amorphous InGaZnO4 of low density (4.75 g/cm³), O atom (bonded to 2 In and 1 Zn; 3.63 Å from the defect) at interstitial H (charge -1; as a hydroxyl; nearest metals In at 2.7 Å, In at 2.8 Å, In at 2.8 Å, Ga at 2.8 Å and Ga at 2.9 Å) by HSE06 on r²SCAN geometries (remark: such values missed their lab check; a learned potential made the glass; it may ionize in a larger cell; metals trap two of the electrons, and in HSE06 such forms are almost never as stable as charge +1; includes a lasting rearrangement of the glass) -> ¹⁷O NMR quadrupolar coupling parameter C_Q 5.60 MHz